{"formula": "TiPtSi", "sg": "Pnma", "case": "neutral Ti vacancy, 24-atom cell", "xc": "HSE06+D3(BJ)-ATM", "theoretical electronic gap between occupied and empty levels [eV]": 0.000}
{"formula": "ordered Hg0.5Cd0.5Se0.5Te0.5", "sg": "Pmm2, #25", "case": "neutral interstitial Cu atom, calculated in a cell of 32 atoms", "xc": "PBEsol+D3(BJ)", "theoretical electronic gap between occupied and empty levels [eV]": 0.000}
{"formula": "ordered Sn0.25Ge0.375Si0.375", "sg": "P1, #1", "case": "neutral Ge vacancy (next to 2 Ge and 2 Si), calculated in a cell of 32 atoms", "xc": "DFT-PBEsol", "theoretical electronic gap between occupied and empty levels [eV]": 0.000}
{"formula": "W2MoSi6 (tungsten molybdenum silicide)", "sg": "C222, #21", "case": "Re on the Mo site, sublattice concentration 1/4", "xc": "DFT (r2SCAN)", "theoretical electronic gap between occupied and empty levels [eV]": 0.000}
{"formula": "ordered In0.2Ga0.6Al0.2As", "sg": "P1, #1", "case": "neutral Ga-on-As antisite (next to 1 Al, 2 Ga and 1 In), calculated in a cell of 30 atoms", "xc": "DFT-PBE", "theoretical electronic gap between occupied and empty levels [eV]": 0.000}
{"formula": "stannite Cu2ZnSnS4", "case": "neutral Zn-on-Sn antisite, calculated in a cell of 32 atoms", "xc": "HSEsol", "theoretical electronic gap between occupied and empty levels [eV]": 0.000, "maximum site-projected spin moment [Bohr magnetons]": 0.127}
{"formula": "ZrSiS", "sg": "P4/nmm", "case": "Ga substituting for Si, 12.5% Ga", "xc": "DFT (r2SCAN)", "theoretical electronic gap between occupied and empty levels [eV]": 0.000}
{"formula": "Bi2InSbTe6", "case": "neutral Te vacancy (site 6 of 6) in a sheet, calculated in a cell of 20 atoms", "xc": "DFT-PBE", "theoretical electronic gap between occupied and empty levels [eV]": 0.000}
{"formula": "ordered Ga0.75Al0.25P0.75As0.25", "sg": "R3m, #160", "case": "neutral P vacancy (site 2 of 3), calculated in a cell of 32 atoms", "xc": "DFT (LDA)", "theoretical electronic gap between occupied and empty levels [eV]": 0.000}
{"formula": "Hg2ZnTe3 (mercury zinc telluride)", "sg": "P1, #1", "xc": "PBE+D3", "theoretical electronic gap between occupied and empty levels [eV]": 0.041}
{"formula": "zinc-blende GaSb", "sg": "F-43m, #216", "case": "Se on the Sb site, sublattice concentration 1/16", "xc": "DFT (r2SCAN)", "theoretical electronic gap between occupied and empty levels [eV]": 0.000}
{"formula": "ordered InSb0.5As0.5", "sg": "P-4m2, #115", "xc": "DFT-PBE", "theoretical electronic gap between occupied and empty levels [eV]": 0.000}